{"compound": "GeAsSe", "space_group": "Pnna", "system": "B on Se's site, with the pure elements as reservoirs", "method": "HSE06", "remark": "not checked against measurements", "formation energy with Fermi level in mid gap [eV]": 3.09, "most stable charge with Fermi level in mid gap [e]": 0.00, "formation energy with Fermi level at valence band top (charge +1) [eV]": 2.70, "formation energy with Fermi level at valence band top (charge 0) [eV]": 3.09, "formation energy with Fermi level at valence band top (charge -1) [eV]": 4.40, "formation energy with Fermi level at valence band top (charge -3) [eV]": 8.79}
{"compound": "GeSi3", "space_group": "P-4m2", "system": "Mn at the Ge position, an ordered alloy, with the pure elements as reservoirs", "method": "rev-vdW-DF2 with HSE06 band edges", "remark": "not checked against measurements", "formation energy with Fermi level in mid gap [eV]": 1.96, "most stable charge with Fermi level in mid gap [e]": 0.00}
{"compound": "InAl7N8", "space_group": "Cm", "system": "interstitial Ag atom, an ordered alloy, with the pure elements as reservoirs", "method": "r²SCAN with HSE06 band edges", "remark": "a lower state may be missing; not checked against measurements", "formation energy with Fermi level in mid gap [eV]": 5.94, "most stable charge with Fermi level in mid gap [e]": 1}
{"compound": "rhombohedral Bi2Te3", "system": "C at the Te position, on the 6c site with 3 Bi + 2 Te neighbours at a mean 3.36 Å, with the pure elements as reservoirs", "method": "rev-vdW-DF2 with HSE06 band edges", "remark": "not checked against measurements", "formation energy with Fermi level in mid gap [eV]": 4.91, "most stable charge with Fermi level in mid gap [e]": -2}
{"compound": "zircon (ZrSiO4)", "system": "Zn at the Zr position, with the pure elements as reservoirs", "method": "HSE06", "remark": "a hybrid suits this metal reservoir poorly; not checked against measurements", "formation energy with Fermi level in mid gap [eV]": 8.03, "most stable charge with Fermi level in mid gap [e]": -2, "formation energy with Fermi level at valence band top (charge 0) [eV]": 12.08, "formation energy with Fermi level at valence band top (charge -2) [eV]": 14.48}
{"compound": "bixbyite In2O3", "space_group": "Ia-3", "system": "Nb on In's site, on the 24d site with 6 O neighbours at a mean 2.19 Å, with the pure elements as reservoirs", "method": "r²SCAN with HSE06 band edges", "remark": "not checked against measurements", "formation energy with Fermi level in mid gap [eV]": -5.64, "most stable charge with Fermi level in mid gap [e]": 2}
{"compound": "molybdenite (MoS2)", "space_group": "P6_3/mmc", "system": "Co at the Mo position, with the pure elements as reservoirs", "method": "rev-vdW-DF2 with HSE06 band edges", "remark": "not checked against measurements", "formation energy with Fermi level in mid gap [eV]": 4.03, "most stable charge with Fermi level in mid gap [e]": -1}
{"compound": "tetragonal PbTiO3", "space_group": "P4mm", "system": "interstitial As atom, with the pure elements as reservoirs", "method": "HSE06", "remark": "a lower state may be missing; not checked against measurements", "formation energy with Fermi level in mid gap [eV]": 3.08, "most stable charge with Fermi level in mid gap [e]": 3, "formation energy with Fermi level at valence band top (charge +3) [eV]": -1.64, "formation energy with Fermi level at valence band top (charge -1) [eV]": 7.25}
{"compound": "ZnInGaO4", "space_group": "R3m", "system": "La at the Zn position, with the pure elements as reservoirs", "method": "HSE06", "remark": "a hybrid suits this metal reservoir poorly; not checked against measurements", "formation energy with Fermi level in mid gap [eV]": -4.37, "most stable charge with Fermi level in mid gap [e]": 1, "formation energy with Fermi level at valence band top (charge +1) [eV]": -5.89}
{"compound": "monoclinic HfO2", "space_group": "P21/c", "system": "interstitial Cu, with the pure elements as reservoirs", "method": "r²SCAN with HSE06 band edges", "remark": "a lower state may be missing; not checked against measurements", "formation energy with Fermi level in mid gap [eV]": 2.62, "most stable charge with Fermi level in mid gap [e]": 1}
{"compound": "wurtzite CdS", "space_group": "P6_3mc", "system": "Fe at the Cd position, with the pure elements as reservoirs", "method": "r²SCAN+rVV10 with HSE06 band edges", "remark": "not checked against measurements", "formation energy with Fermi level in mid gap [eV]": 0.77, "most stable charge with Fermi level in mid gap [e]": 1}
{"compound": "wurtzite CdSe", "space_group": "P63mc", "system": "interstitial Cu, with the pure elements as reservoirs", "method": "rev-vdW-DF2 with HSE06 band edges", "remark": "a lower state may be missing; not checked against measurements", "formation energy with Fermi level in mid gap [eV]": 0.67, "most stable charge with Fermi level in mid gap [e]": 1}
{"compound": "zinc-blende GeSi", "space_group": "F-43m", "system": "Ta on Si's site, with the pure elements as reservoirs", "method": "r²SCAN with HSE06 band edges", "remark": "not checked against measurements", "formation energy with Fermi level in mid gap [eV]": 3.67, "most stable charge with Fermi level in mid gap [e]": 0.00}
{"compound": "2H-WSe2", "space_group": "P6_3/mmc", "system": "C at the Se position, with the pure elements as reservoirs", "method": "r²SCAN+rVV10 with HSE06 band edges", "remark": "not checked against measurements", "formation energy with Fermi level in mid gap [eV]": 3.16, "most stable charge with Fermi level in mid gap [e]": 0.00}
{"compound": "zinc blende SiC", "system": "S at the C position, with the pure elements as reservoirs", "method": "rev-vdW-DF2 with HSE06 band edges", "remark": "not converged with the cell's size; not checked against measurements", "formation energy with Fermi level in mid gap [eV]": 0.96, "most stable charge with Fermi level in mid gap [e]": 2}
{"compound": "ZnO", "system": "C at the O position, with the pure elements as reservoirs", "method": "HSE06", "remark": "not checked against measurements", "formation energy with Fermi level in mid gap [eV]": 7.44, "most stable charge with Fermi level in mid gap [e]": 3, "formation energy with Fermi level at valence band top (charge +4) [eV]": 2.87, "formation energy with Fermi level at valence band top (charge +3) [eV]": 3.63, "formation energy with Fermi level at valence band top (charge 0) [eV]": 7.88, "formation energy with Fermi level at valence band top (charge -1) [eV]": 10.08}
{"compound": "Si2ON2", "space_group": "Cmc21", "system": "interstitial Ru, with the pure elements as reservoirs", "method": "r²SCAN with HSE06 band edges", "remark": "a lower state may be missing; not checked against measurements", "formation energy with Fermi level in mid gap [eV]": 5.42, "most stable charge with Fermi level in mid gap [e]": 1}
{"compound": "In3AlAs4", "space_group": "P-43m", "system": "P at the As position, an ordered alloy, with the pure elements as reservoirs", "method": "r²SCAN+rVV10 with HSE06 band edges", "remark": "not checked against measurements", "formation energy with Fermi level in mid gap [eV]": -0.01, "most stable charge with Fermi level in mid gap [e]": 0.00}
{"compound": "c-BP", "system": "Sb at the P position, with the pure elements as reservoirs", "method": "rev-vdW-DF2 with HSE06 band edges", "remark": "not checked against measurements", "formation energy with Fermi level in mid gap [eV]": 2.71, "most stable charge with Fermi level in mid gap [e]": 0.00}
{"compound": "Si2CN4", "space_group": "Aea2", "system": "Ge at the Si position, with the pure elements as reservoirs", "method": "r²SCAN with HSE06 band edges", "remark": "not checked against measurements", "formation energy with Fermi level in mid gap [eV]": 2.86, "most stable charge with Fermi level in mid gap [e]": 0.00}
{"compound": "PbZrO3", "space_group": "Pbam", "system": "Be at the Pb position, on the 4g site with 4 O neighbours at a mean 2.50 Å, with the pure elements as reservoirs", "method": "HSE06", "remark": "a lower state may be missing; not checked against measurements", "formation energy with Fermi level in mid gap [eV]": -2.33, "most stable charge with Fermi level in mid gap [e]": 0.00, "formation energy with Fermi level at valence band top (charge 0) [eV]": -2.33, "formation energy with Fermi level at valence band top (charge -2) [eV]": 5.15}
{"compound": "alpha-As2Se3", "system": "P at the As position, on the 4e site with 3 Se neighbours at a mean 2.42 Å, with the pure elements as reservoirs", "method": "HSE06", "remark": "not checked against measurements", "formation energy with Fermi level in mid gap [eV]": 0.15, "most stable charge with Fermi level in mid gap [e]": 0.00, "formation energy with Fermi level at valence band top (charge 0) [eV]": 0.15}
{"compound": "ZnSe", "system": "P at the Se position, with the pure elements as reservoirs", "method": "r²SCAN with HSE06 band edges", "remark": "not checked against measurements", "formation energy with Fermi level in mid gap [eV]": 1.54, "most stable charge with Fermi level in mid gap [e]": -1}
{"compound": "GaAl7N8", "space_group": "Cm", "system": "P at the N position, an ordered alloy, on the 2a site with 3 Al + 1 Ga neighbours at a mean 1.91 Å, with the pure elements as reservoirs", "method": "HSE06", "remark": "not checked against measurements", "formation energy with Fermi level in mid gap [eV]": 3.96, "most stable charge with Fermi level in mid gap [e]": 0.00, "formation energy with Fermi level at valence band top (charge +1) [eV]": 3.09, "formation energy with Fermi level at valence band top (charge 0) [eV]": 3.96}